Relaxed structures from a DFT study of As on Si's site at the C core of the basal 90° Shockley partial in SiC (P63mc)

They can include metastable forms and reference structures, such as a clean host or a free molecule. Learned potentials proposed many of the starting structures, and made any amorphous part.

The defect in the dipole's cell (AsC448Si447, charge -1), relaxed in r2SCAN:
896
Lattice="19.5304 -20.1947 -1.4829 17.7455 20.1947 1.5496 0 0 12.3107" pbc="T T T"
Si 5.34 -2.24 -0.06
C 19.104 -17.971 0.008
Si 20.892 -17.344 0.003
C 20.982 -15.45 0.017
C 15.691 -15.427 0.019
Si 17.459 -14.807 0.02
Si 22.769 -14.82 0.02
C 17.501 -12.912 0.028
C 22.814 -12.917 0.034
Si 15.735 -12.286 0.029
Si 21.039 -12.284 0.032
Si 26.382 -12.298 0.05
C 10.429 -10.418 0.031
C 15.74 -10.405 0.036
C 21.054 -10.391 0.039
C 26.398 -10.387 0.05
Si 13.966 -9.795 0.037
Si 19.274 -9.764 0.039
Si 24.619 -9.736 0.045
C 8.653 -7.946 0.017
C 13.95 -7.916 0.046
C 19.255 -7.868 0.046
C 24.618 -7.824 0.048
Si 10.427 -7.364 0.045
Si 15.709 -7.281 0.045
Si 21.028 -7.229 0.047
C 31.818 -5.317 0.045
Si 12.188 -4.893 0.049
Si 6.953 -4.822 -0.003
Si 28.184 -4.55 0.045
C 7.041 -2.925 -0.03
C 33.746 -2.814 0.032
C 28.174 -2.585 0.035
Si 31.972 -2.143 0.029
C 29.974 -7.82 0.053
Si 26.403 -7.161 0.051
C 10.433 -5.51 0.071
C 15.666 -5.401 0.053
C 20.973 -5.341 0.053
C 26.387 -5.248 0.053
Si 17.413 -4.743 0.053
Si 22.744 -4.686 0.054
C 12.198 -3.054 0.057
C 17.308 -2.851 0.057
C 22.619 -2.798 0.06
Si 15.531 -2.248 0.061
Si 20.801 -2.186 0.059
Si 26.21 -2.049 0.062
C 15.331 -0.358 0.059
C 20.557 -0.305 0.063
C 25.778 -0.222 0.097
Si 18.768 0.316 0.063
Si 24.021 0.361 0.072
Si 10.515 -2.421 0.181
C 11.059 -0.574 0.646
C 12.543 -0.531 1.4
C 8.084 -0.41 1.382
Si 4.716 0.301 1.418
Si 18.24 -17.336 1.549
Si 7.777 -7.34 1.549
C 7.798 -5.47 1.541
C 4.441 -2.867 1.485
Si 7.901 -2.336 1.506
Si 2.708 -2.213 1.487
C 2.912 -0.316 1.454
C 29.663 -0.185 1.519
Si 31.421 0.379 1.545
C 4.919 2.19 1.471
Si 6.742 2.792 1.479
C 6.805 4.691 1.514
C 12.204 9.776 1.548
Si 10.428 10.448 1.542
Si 15.775 10.405 1.55
C 15.803 12.306 1.539
C 21.109 12.29 1.545
Si 17.586 12.93 1.539
Si 22.882 12.897 1.548
Si 12.243 12.981 1.536
C 17.65 14.823 1.527
C 22.927 14.783 1.536
Si 14.101 15.487 1.526
Si 19.438 15.452 1.525
C 19.561 17.349 1.504
Si 17.812 17.995 1.507
C 23.65 -15.465 1.558
C 18.329 -15.443 1.557
Si 14.828 -14.785 1.559
Si 20.106 -14.812 1.558
C 14.858 -12.899 1.567
C 20.153 -12.914 1.569
C 25.485 -12.934 1.585
Si 13.089 -12.284 1.567
Si 18.382 -12.288 1.569
Si 23.708 -12.285 1.576
C 13.089 -10.413 1.574
C 18.392 -10.399 1.576
C 23.726 -10.383 1.582
Si 11.314 -9.816 1.573
Si 16.616 -9.776 1.577
Si 21.943 -9.75 1.58
Si 27.29 -9.733 1.591
C 11.307 -7.949 1.583
C 16.595 -7.887 1.586
C 21.931 -7.85 1.585
C 27.299 -7.811 1.59
Si 13.067 -7.324 1.593
Si 18.359 -7.25 1.587
Si 23.71 -7.2 1.588
Si 29.081 -7.155 1.59
C 13.042 -5.453 1.609
C 18.304 -5.364 1.594
C 23.668 -5.308 1.592
C 29.097 -5.228 1.585
Si 9.558 -4.888 1.598
Si 14.785 -4.794 1.596
Si 20.064 -4.715 1.593
Si 25.45 -4.63 1.594
Si 30.928 -4.65 1.582
C 9.588 -3.015 1.648
C 14.709 -2.91 1.602
C 19.938 -2.825 1.599
C 31.01 -2.758 1.572
C 25.346 -2.743 1.601
Si 12.949 -2.366 1.588
Si 18.139 -2.21 1.602
Si 34.672 -2.185 1.567
Si 23.488 -2.145 1.6
Si 29.213 -2.022 1.564
C 17.911 -0.325 1.608
C 23.18 -0.277 1.609
C 34.892 -0.293 1.555
Si 16.108 0.293 1.609
Si 21.404 0.336 1.602
Si 36.681 0.331 1.551
Si 26.642 0.512 1.648
C 10.325 2.138 1.645
C 15.925 2.186 1.597
C 21.236 2.23 1.59
C 31.591 2.274 1.559
C 26.423 2.384 1.589
Si 12.253 2.708 1.593
Si 17.694 2.83 1.59
Si 22.985 2.871 1.589
Si 33.355 2.876 1.562
Si 28.161 3.002 1.563
C 12.193 4.629 1.572
C 17.603 4.719 1.577
C 22.914 4.761 1.58
C 28.176 4.865 1.569
Si 8.606 5.311 1.559
Si 13.998 5.308 1.573
Si 19.374 5.361 1.577
Si 24.665 5.421 1.579
Si 29.943 5.439 1.57
C 8.629 7.231 1.552
C 13.977 7.221 1.562
C 19.333 7.256 1.567
C 24.64 7.3 1.574
C 29.953 7.315 1.576
Si 12.197 7.866 1.558
Si 17.554 7.874 1.564
Si 22.87 7.892 1.57
Si 28.177 7.911 1.576
C 17.549 9.767 1.554
C 22.859 9.771 1.563
Si 21.093 10.398 1.556
Si 26.399 10.378 1.571
As 9.849 0.225 1.829
Si 7.241 0.246 2.932
C 7.012 -2.965 3.029
Si 5.31 -2.259 3.027
C 5.486 -0.355 2.98
Si 2.056 0.322 3.01
Si 28.798 0.53 3.047
C 7.602 2.129 3.043
C 2.233 2.213 3.023
Si 4.035 2.835 3.021
C 16.903 17.361 3.05
C 19.103 -17.972 3.087
Si 20.891 -17.344 3.085
C 20.981 -15.45 3.096
C 15.691 -15.427 3.097
Si 17.459 -14.806 3.098
Si 22.768 -14.82 3.101
C 17.501 -12.912 3.106
C 22.814 -12.916 3.112
Si 15.735 -12.286 3.107
Si 21.039 -12.284 3.11
Si 26.381 -12.297 3.13
C 10.428 -10.417 3.109
C 15.739 -10.405 3.115
C 21.054 -10.391 3.117
C 26.398 -10.387 3.128
Si 13.966 -9.794 3.117
Si 19.274 -9.763 3.117
Si 24.619 -9.736 3.123
C 8.652 -7.943 3.092
C 13.949 -7.915 3.129
C 19.255 -7.868 3.124
C 24.619 -7.824 3.126
C 29.975 -7.82 3.13
Si 10.424 -7.352 3.117
Si 15.706 -7.277 3.129
Si 21.028 -7.229 3.125
Si 26.403 -7.161 3.129
C 10.415 -5.488 3.137
C 15.658 -5.394 3.141
C 20.973 -5.34 3.131
C 31.818 -5.317 3.122
C 26.388 -5.248 3.13
Si 6.939 -4.844 3.067
Si 12.151 -4.828 3.141
Si 17.403 -4.737 3.134
Si 22.744 -4.685 3.132
Si 28.184 -4.55 3.122
C 17.281 -2.843 3.14
C 22.618 -2.797 3.138
C 33.747 -2.814 3.11
C 28.174 -2.585 3.112
Si 15.486 -2.24 3.144
Si 20.798 -2.185 3.137
Si 31.972 -2.143 3.107
Si 26.211 -2.049 3.139
C 15.163 -0.359 3.112
C 20.552 -0.304 3.14
C 32.262 -0.263 3.087
Si 13.277 0.228 3.101
Si 18.76 0.317 3.139
Si 34.041 0.345 3.094
Si 24.024 0.361 3.149
C 13.181 2.126 3.125
C 18.592 2.211 3.129
C 34.21 2.238 3.099
C 23.853 2.259 3.129
C 29.007 2.398 3.097
Si 14.986 2.789 3.122
Si 20.351 2.848 3.127
Si 25.57 2.95 3.127
Si 30.759 2.93 3.1
C 9.493 4.656 3.127
C 14.909 4.685 3.113
C 20.266 4.737 3.117
C 25.541 4.826 3.118
C 30.813 4.813 3.108
Si 5.916 5.35 3.057
Si 11.302 5.293 3.114
Si 16.695 5.34 3.112
Si 22.029 5.378 3.117
Si 27.299 5.454 3.11
C 11.302 7.214 3.097
C 16.66 7.241 3.103
C 21.992 7.269 3.109
C 27.292 7.324 3.114
Si 9.525 7.876 3.092
Si 14.877 7.864 3.099
Si 20.218 7.881 3.105
Si 25.519 7.907 3.112
C 9.536 9.793 3.082
C 14.879 9.764 3.088
C 20.208 9.768 3.095
C 25.513 9.776 3.109
Si 13.103 10.418 3.085
Si 18.439 10.401 3.091
Si 23.742 10.389 3.101
C 13.129 12.326 3.076
C 18.462 12.298 3.079
C 23.749 12.271 3.091
Si 14.921 12.945 3.075
Si 20.238 12.919 3.08
C 14.981 14.838 3.066
C 20.296 14.81 3.067
Si 22.074 15.427 3.066
Si 16.78 15.465 3.064
C 12.094 -2.924 3.153
Si 10.322 -2.405 3.245
C 25.781 -0.222 3.175
Si 9.452 2.758 3.186
C 9.722 -0.583 3.635
C 8.213 -0.56 4.269
Si 4.684 0.302 4.537
Si 18.238 -17.335 4.628
C 23.647 -15.462 4.64
C 18.328 -15.443 4.635
Si 14.828 -14.785 4.637
Si 20.104 -14.811 4.636
C 14.857 -12.898 4.644
C 20.152 -12.913 4.646
Si 13.088 -12.283 4.645
Si 18.381 -12.287 4.646
Si 11.313 -9.811 4.649
Si 7.771 -7.347 4.628
C 7.785 -5.484 4.619
C 4.434 -2.878 4.574
C 31.01 -2.758 4.649
Si 7.865 -2.401 4.573
Si 2.704 -2.216 4.574
Si 34.673 -2.185 4.646
Si 29.213 -2.022 4.641
C 2.893 -0.318 4.556
C 34.892 -0.293 4.634
C 29.663 -0.185 4.596
Si 36.681 0.331 4.633
Si 31.421 0.379 4.622
C 4.904 2.193 4.565
C 31.591 2.274 4.637
Si 6.728 2.799 4.583
Si 33.355 2.876 4.639
Si 28.161 3.003 4.641
C 6.8 4.697 4.603
C 28.176 4.865 4.646
Si 29.943 5.439 4.648
C 8.628 7.234 4.636
C 13.984 7.231 4.64
C 19.332 7.255 4.644
Si 12.199 7.865 4.635
Si 17.554 7.874 4.64
Si 22.87 7.891 4.647
C 12.204 9.776 4.625
C 17.549 9.766 4.63
C 22.858 9.77 4.639
Si 10.429 10.448 4.62
Si 15.775 10.404 4.626
Si 21.091 10.396 4.633
Si 26.399 10.38 4.648
C 15.802 12.305 4.616
C 21.104 12.286 4.622
Si 17.586 12.93 4.616
Si 22.876 12.89 4.626
Si 12.243 12.981 4.613
C 17.649 14.822 4.605
C 22.915 14.771 4.612
Si 14.102 15.487 4.603
Si 19.437 15.451 4.603
C 19.559 17.349 4.584
Si 17.81 17.994 4.586
C 18.006 19.89 4.571
C 25.483 -12.933 4.666
Si 23.707 -12.284 4.655
C 13.087 -10.411 4.652
C 18.391 -10.399 4.654
C 23.726 -10.383 4.66
Si 16.616 -9.775 4.655
Si 21.943 -9.75 4.657
Si 27.291 -9.732 4.669
C 11.303 -7.94 4.656
C 16.596 -7.886 4.664
C 21.932 -7.849 4.662
C 27.299 -7.81 4.667
Si 13.059 -7.308 4.663
Si 18.359 -7.249 4.664
Si 23.711 -7.2 4.665
Si 29.082 -7.154 4.668
C 13.024 -5.428 4.678
C 18.302 -5.361 4.67
C 23.669 -5.307 4.669
C 29.097 -5.227 4.662
Si 9.548 -4.912 4.69
Si 14.762 -4.765 4.676
Si 20.061 -4.713 4.67
Si 25.45 -4.63 4.671
Si 30.929 -4.65 4.66
C 14.651 -2.869 4.686
C 19.932 -2.822 4.673
C 25.346 -2.743 4.677
Si 12.868 -2.273 4.712
Si 18.128 -2.206 4.674
Si 23.489 -2.145 4.676
C 12.513 -0.39 4.741
C 17.878 -0.321 4.664
C 23.181 -0.276 4.685
Si 16.053 0.294 4.663
Si 21.405 0.337 4.675
Si 26.642 0.512 4.727
C 10.47 2.1 4.719
C 15.907 2.188 4.661
C 21.236 2.231 4.665
C 26.423 2.384 4.667
Si 12.276 2.762 4.68
Si 17.684 2.828 4.66
Si 22.985 2.871 4.666
C 12.221 4.663 4.653
C 17.599 4.718 4.652
C 22.914 4.762 4.657
Si 8.604 5.315 4.655
Si 14.009 5.324 4.651
Si 19.372 5.36 4.652
Si 24.665 5.421 4.656
C 24.64 7.3 4.651
C 29.952 7.316 4.654
Si 28.177 7.912 4.654
C 9.556 -3.072 4.758
Si 10.667 0.212 4.981
Si 7.457 0.217 5.913
C 5.6 -0.355 6.019
C 7.011 -2.979 6.124
Si 5.328 -2.253 6.103
Si 2.051 0.323 6.1
Si 28.797 0.53 6.123
C 7.663 2.115 6.091
C 2.229 2.216 6.108
Si 4.032 2.838 6.107
Si 5.915 5.351 6.14
C 14.982 14.838 6.144
C 20.293 14.806 6.146
Si 22.071 15.419 6.148
Si 16.781 15.464 6.143
C 16.904 17.361 6.13
C 19.1 -17.97 6.166
Si 20.888 -17.342 6.164
C 15.69 -15.427 6.174
C 20.979 -15.448 6.174
Si 17.458 -14.806 6.175
Si 22.765 -14.817 6.178
C 17.5 -12.911 6.184
C 22.812 -12.915 6.19
Si 15.734 -12.285 6.184
Si 21.038 -12.283 6.187
Si 26.385 -12.299 6.207
C 10.429 -10.415 6.186
C 15.737 -10.403 6.191
C 21.054 -10.39 6.194
C 26.4 -10.387 6.206
Si 13.964 -9.79 6.191
Si 19.274 -9.763 6.194
Si 24.62 -9.736 6.2
C 8.651 -7.946 6.171
C 13.946 -7.908 6.199
C 19.256 -7.868 6.2
C 24.619 -7.824 6.203
C 29.975 -7.819 6.208
Si 10.424 -7.358 6.199
Si 15.704 -7.27 6.202
Si 21.028 -7.228 6.201
Si 26.403 -7.161 6.206
C 10.418 -5.503 6.223
C 15.653 -5.385 6.21
C 20.974 -5.34 6.206
C 31.819 -5.317 6.2
C 26.388 -5.248 6.208
Si 6.938 -4.854 6.152
Si 12.149 -4.827 6.224
Si 17.402 -4.735 6.209
Si 22.744 -4.685 6.208
Si 28.184 -4.55 6.2
C 17.28 -2.841 6.214
C 22.618 -2.797 6.212
C 33.746 -2.814 6.188
C 28.174 -2.585 6.19
Si 15.489 -2.23 6.222
Si 20.798 -2.184 6.209
Si 31.972 -2.143 6.185
Si 26.211 -2.049 6.217
C 15.233 -0.344 6.224
C 20.55 -0.303 6.207
C 32.261 -0.263 6.165
Si 18.755 0.319 6.2
Si 34.04 0.345 6.173
Si 24.023 0.361 6.226
C 13.225 2.164 6.219
C 18.589 2.212 6.199
C 34.209 2.238 6.177
C 23.853 2.259 6.206
C 29.006 2.398 6.175
Si 9.523 2.705 6.233
Si 15.007 2.812 6.205
Si 20.349 2.849 6.2
Si 25.57 2.95 6.205
Si 30.759 2.93 6.177
C 9.516 4.634 6.199
C 14.924 4.703 6.192
C 20.266 4.738 6.193
C 25.541 4.826 6.196
C 30.812 4.813 6.185
Si 11.312 5.299 6.193
Si 16.703 5.349 6.19
Si 22.029 5.378 6.193
Si 27.299 5.454 6.188
C 11.305 7.22 6.176
C 16.665 7.248 6.181
C 21.992 7.269 6.186
C 27.292 7.324 6.191
Si 9.527 7.878 6.172
Si 14.882 7.871 6.177
Si 20.218 7.88 6.182
Si 25.519 7.907 6.19
C 9.537 9.795 6.16
C 14.88 9.769 6.166
C 20.207 9.767 6.173
C 25.512 9.776 6.186
Si 13.104 10.419 6.162
Si 18.438 10.401 6.168
Si 23.74 10.385 6.178
C 13.129 12.327 6.153
C 18.46 12.297 6.157
C 23.744 12.264 6.168
Si 14.921 12.945 6.153
Si 20.236 12.916 6.158
C 12.089 -2.937 6.253
Si 10.329 -2.403 6.328
C 25.78 -0.222 6.252
Si 13.412 0.272 6.255
C 9.895 -0.566 6.644
C 8.316 -0.547 7.329
Si 7.902 -2.384 7.643
C 2.934 -0.316 7.623
Si 4.756 0.298 7.587
C 4.931 2.19 7.632
Si 6.765 2.779 7.638
Si 18.237 -17.334 7.705
C 23.65 -15.464 7.712
C 18.327 -15.442 7.713
Si 14.828 -14.785 7.715
Si 20.103 -14.81 7.714
C 14.857 -12.899 7.722
C 20.151 -12.912 7.724
C 25.484 -12.935 7.739
Si 13.088 -12.284 7.721
Si 18.381 -12.287 7.724
Si 23.708 -12.284 7.731
C 13.088 -10.412 7.727
C 18.391 -10.398 7.731
C 23.726 -10.383 7.737
Si 11.314 -9.813 7.728
Si 16.616 -9.775 7.73
Si 21.943 -9.75 7.735
Si 27.292 -9.732 7.746
C 11.305 -7.944 7.737
C 16.596 -7.885 7.736
C 21.932 -7.849 7.74
C 27.299 -7.81 7.745
Si 7.772 -7.347 7.708
Si 13.062 -7.311 7.74
Si 18.36 -7.249 7.738
Si 23.711 -7.2 7.742
Si 29.082 -7.154 7.745
C 7.79 -5.485 7.702
C 18.305 -5.362 7.743
C 23.669 -5.307 7.746
C 29.097 -5.227 7.74
Si 20.065 -4.714 7.745
Si 25.45 -4.63 7.748
Si 30.928 -4.65 7.738
C 4.447 -2.872 7.653
C 19.941 -2.824 7.747
C 31.009 -2.758 7.727
Si 2.717 -2.213 7.651
Si 18.142 -2.206 7.746
Si 34.672 -2.185 7.725
Si 29.213 -2.022 7.719
C 17.922 -0.321 7.742
C 34.89 -0.293 7.713
C 29.661 -0.185 7.674
Si 16.127 0.303 7.743
Si 21.402 0.336 7.748
Si 36.678 0.332 7.713
Si 31.419 0.379 7.7
C 15.931 2.197 7.742
C 21.234 2.231 7.741
C 31.591 2.274 7.714
C 26.423 2.384 7.745
Si 17.698 2.835 7.739
Si 22.983 2.871 7.743
Si 33.354 2.876 7.717
Si 28.161 3.002 7.719
C 6.813 4.685 7.673
C 12.232 4.672 7.734
C 17.608 4.725 7.731
C 22.913 4.762 7.734
C 28.175 4.864 7.724
Si 8.619 5.298 7.723
Si 14.018 5.332 7.73
Si 19.377 5.363 7.73
Si 24.665 5.421 7.734
Si 29.943 5.438 7.725
C 8.633 7.226 7.711
C 13.988 7.238 7.718
C 19.336 7.258 7.722
C 24.64 7.3 7.729
C 29.952 7.315 7.731
Si 12.202 7.869 7.714
Si 17.558 7.878 7.718
Si 22.869 7.891 7.725
Si 28.177 7.913 7.731
C 12.205 9.779 7.703
C 17.55 9.769 7.709
C 22.857 9.769 7.718
Si 15.776 10.407 7.704
Si 21.09 10.395 7.711
Si 26.399 10.378 7.726
Si 10.43 10.451 7.698
C 15.802 12.307 7.694
C 21.103 12.284 7.7
Si 17.586 12.93 7.694
Si 22.874 12.886 7.705
Si 12.244 12.982 7.691
C 17.65 14.822 7.684
C 22.914 14.765 7.693
Si 19.437 15.45 7.684
Si 14.102 15.487 7.681
C 19.559 17.347 7.668
Si 17.81 17.994 7.668
C 18.003 19.89 7.658
C 13.031 -5.435 7.753
Si 9.554 -4.912 7.771
Si 14.767 -4.766 7.752
C 9.574 -3.075 7.848
C 14.668 -2.871 7.764
C 25.346 -2.743 7.755
Si 12.891 -2.27 7.79
Si 23.488 -2.145 7.752
C 12.598 -0.382 7.836
C 23.179 -0.277 7.76
Si 26.64 0.512 7.806
C 10.509 2.09 7.806
Si 12.305 2.773 7.765
Si 10.738 0.197 8.066
Si 7.519 0.218 8.995
C 5.644 -0.352 9.096
C 19.103 -17.97 9.241
Si 20.892 -17.342 9.236
C 20.981 -15.449 9.25
Si 6.951 -4.838 9.231
C 7.043 -2.957 9.207
Si 5.351 -2.247 9.18
C 32.259 -0.263 9.243
Si 2.07 0.323 9.165
Si 28.795 0.529 9.202
C 7.687 2.115 9.166
C 2.236 2.216 9.179
Si 4.042 2.835 9.171
Si 5.918 5.348 9.207
Si 9.529 7.88 9.245
C 9.537 9.796 9.236
C 14.881 9.771 9.245
Si 13.105 10.42 9.241
Si 18.439 10.402 9.247
C 13.129 12.328 9.232
C 18.461 12.298 9.236
C 23.745 12.264 9.247
Si 14.921 12.945 9.232
Si 20.238 12.917 9.237
C 14.981 14.838 9.222
C 20.297 14.808 9.225
Si 22.076 15.424 9.226
Si 16.78 15.464 9.221
C 16.903 17.36 9.209
C 15.69 -15.427 9.252
Si 17.458 -14.806 9.253
Si 22.768 -14.819 9.252
C 17.501 -12.912 9.261
C 22.814 -12.916 9.267
Si 15.735 -12.287 9.262
Si 21.039 -12.284 9.265
Si 26.383 -12.298 9.281
C 10.429 -10.417 9.264
C 15.74 -10.406 9.268
C 21.054 -10.39 9.272
C 26.399 -10.387 9.282
Si 13.967 -9.796 9.266
Si 19.274 -9.763 9.271
Si 24.619 -9.736 9.278
C 8.653 -7.944 9.252
C 13.952 -7.919 9.271
C 19.256 -7.868 9.277
C 24.618 -7.824 9.281
C 29.975 -7.819 9.286
Si 10.427 -7.357 9.28
Si 15.708 -7.276 9.276
Si 21.028 -7.229 9.279
Si 26.403 -7.161 9.284
C 10.424 -5.499 9.307
C 15.664 -5.392 9.282
C 20.974 -5.341 9.283
C 31.818 -5.317 9.278
C 26.387 -5.248 9.286
Si 12.16 -4.838 9.297
Si 17.411 -4.739 9.283
Si 22.745 -4.686 9.286
Si 28.184 -4.55 9.277
C 12.114 -2.95 9.324
C 17.304 -2.846 9.286
C 22.621 -2.798 9.29
C 33.745 -2.814 9.265
C 28.173 -2.585 9.268
Si 15.524 -2.232 9.289
Si 20.803 -2.186 9.287
Si 31.971 -2.143 9.262
Si 26.21 -2.049 9.295
C 15.314 -0.343 9.287
C 20.562 -0.305 9.288
C 25.777 -0.222 9.33
Si 13.521 0.273 9.299
Si 18.776 0.319 9.282
Si 34.037 0.346 9.25
Si 24.019 0.361 9.303
C 13.255 2.167 9.301
C 18.594 2.213 9.281
C 34.207 2.238 9.255
C 23.851 2.259 9.284
C 29.006 2.397 9.253
Si 9.551 2.695 9.305
Si 15.028 2.82 9.285
Si 20.353 2.849 9.28
Si 25.569 2.95 9.282
Si 30.758 2.93 9.255
C 9.526 4.63 9.276
C 14.934 4.71 9.27
C 20.268 4.739 9.272
C 25.54 4.826 9.273
C 30.812 4.813 9.263
Si 11.318 5.303 9.268
Si 16.71 5.354 9.268
Si 22.03 5.378 9.272
Si 27.298 5.454 9.265
C 11.307 7.223 9.254
C 16.669 7.251 9.259
C 21.993 7.269 9.265
C 27.292 7.324 9.268
Si 14.884 7.874 9.255
Si 20.22 7.882 9.261
Si 25.519 7.906 9.268
C 20.208 9.768 9.252
C 25.512 9.775 9.265
Si 23.741 10.385 9.257
Si 10.361 -2.4 9.412
C 9.974 -0.559 9.799
C 8.378 -0.524 10.451
C 4.451 -2.867 10.723
Si 7.936 -2.36 10.735
Si 2.719 -2.212 10.723
C 2.938 -0.315 10.693
Si 4.76 0.301 10.65
C 4.93 2.192 10.7
Si 6.757 2.788 10.697
C 6.81 4.691 10.742
C 19.563 17.349 10.742
Si 17.814 17.995 10.743
C 18.013 19.891 10.729
Si 18.239 -17.335 10.782
C 23.651 -15.465 10.788
C 18.329 -15.443 10.79
Si 14.828 -14.785 10.793
Si 20.105 -14.812 10.791
C 14.858 -12.899 10.8
C 20.152 -12.913 10.802
C 25.485 -12.935 10.816
Si 13.089 -12.284 10.8
Si 18.382 -12.288 10.802
Si 23.708 -12.285 10.808
C 13.09 -10.413 10.805
C 18.392 -10.399 10.809
C 23.726 -10.383 10.815
Si 11.314 -9.816 10.805
Si 16.617 -9.777 10.808
Si 21.943 -9.75 10.812
Si 27.291 -9.733 10.823
C 11.309 -7.949 10.815
C 16.597 -7.888 10.815
C 21.931 -7.85 10.818
C 27.298 -7.811 10.823
Si 7.777 -7.337 10.786
Si 13.071 -7.329 10.81
Si 18.36 -7.251 10.817
Si 23.71 -7.2 10.82
Si 29.081 -7.154 10.823
C 7.801 -5.466 10.783
C 13.051 -5.465 10.816
C 18.307 -5.365 10.822
C 23.668 -5.307 10.825
C 29.096 -5.227 10.818
Si 14.784 -4.783 10.824
Si 20.067 -4.716 10.824
Si 25.45 -4.63 10.827
Si 30.928 -4.65 10.815
C 14.712 -2.89 10.829
C 19.946 -2.826 10.827
C 31.009 -2.758 10.805
C 25.346 -2.743 10.833
Si 12.952 -2.307 10.841
Si 18.151 -2.21 10.826
Si 34.672 -2.185 10.801
Si 23.488 -2.145 10.831
Si 29.212 -2.021 10.797
C 12.762 -0.408 10.826
C 17.939 -0.324 10.826
C 23.179 -0.277 10.841
C 34.892 -0.293 10.788
C 29.661 -0.184 10.752
Si 16.153 0.299 10.824
Si 21.403 0.335 10.832
Si 36.681 0.332 10.784
Si 31.419 0.379 10.778
C 15.934 2.193 10.828
C 21.235 2.23 10.822
C 31.59 2.274 10.792
C 26.422 2.384 10.822
Si 12.324 2.782 10.84
Si 17.701 2.835 10.822
Si 22.984 2.87 10.822
Si 33.354 2.876 10.795
Si 28.161 3.002 10.796
C 12.238 4.676 10.811
C 17.608 4.724 10.811
C 22.914 4.761 10.813
C 28.175 4.864 10.802
Si 8.613 5.312 10.785
Si 14.022 5.335 10.806
Si 19.378 5.363 10.81
Si 24.665 5.421 10.812
Si 29.943 5.439 10.803
C 8.63 7.233 10.782
C 13.989 7.238 10.795
C 19.335 7.258 10.801
C 24.64 7.3 10.807
C 29.952 7.315 10.809
Si 12.202 7.869 10.791
Si 17.557 7.878 10.798
Si 22.87 7.892 10.804
Si 28.177 7.912 10.809
C 12.205 9.779 10.781
C 17.55 9.769 10.788
C 22.858 9.77 10.797
Si 10.429 10.45 10.775
Si 15.776 10.406 10.784
Si 21.092 10.397 10.79
Si 26.399 10.379 10.805
C 15.803 12.306 10.773
C 21.107 12.287 10.779
Si 17.587 12.93 10.773
Si 22.879 12.892 10.782
Si 12.243 12.981 10.769
C 17.651 14.822 10.762
C 22.924 14.774 10.771
Si 14.101 15.487 10.759
Si 19.439 15.452 10.76
Si 9.571 -4.898 10.857
Si 26.639 0.512 10.882
C 10.54 2.085 10.902
C 9.615 -3.045 10.95
Si 11.012 0.205 11.114
Si 7.483 0.253 12.079
C 5.623 -0.346 12.17
Si 2.061 0.324 12.234
C 7.659 2.142 12.231
Si 4.04 2.835 12.244
C 32.261 -0.263 12.32
Si 13.556 0.241 12.346
Si 34.04 0.345 12.326
Si 28.796 0.53 12.281
C 2.235 2.216 12.253
C 34.209 2.238 12.332
C 29.006 2.398 12.33
Si 9.493 2.748 12.333
Si 30.758 2.93 12.333
C 9.508 4.654 12.336
C 14.923 4.699 12.349
C 30.812 4.813 12.341
Si 5.918 5.348 12.282
Si 11.308 5.301 12.34
Si 16.704 5.348 12.348
Si 27.299 5.454 12.343
C 11.305 7.22 12.331
C 16.664 7.246 12.337
C 21.992 7.269 12.343
C 27.292 7.324 12.346
Si 9.526 7.878 12.322
Si 14.88 7.867 12.335
Si 20.219 7.882 12.339
Si 25.519 7.906 12.345
C 9.536 9.795 12.314
C 14.88 9.766 12.325
C 20.208 9.769 12.33
C 25.513 9.775 12.343
Si 13.104 10.419 12.319
Si 18.439 10.402 12.325
Si 23.743 10.389 12.334
C 13.129 12.327 12.309
C 18.463 12.299 12.314
C 23.749 12.271 12.325
Si 14.921 12.945 12.309
Si 20.239 12.919 12.314
C 14.981 14.838 12.3
C 20.299 14.81 12.302
Si 22.079 15.429 12.301
Si 16.78 15.465 12.297
C 16.903 17.361 12.284
C 13.238 2.132 12.381
C 18.594 2.211 12.364
C 23.852 2.259 12.362
Si 15.018 2.809 12.369
Si 20.353 2.848 12.361
Si 25.569 2.95 12.36
C 20.267 4.737 12.351
C 25.541 4.826 12.351
Si 22.03 5.378 12.351
C 18.009 19.891 13.801
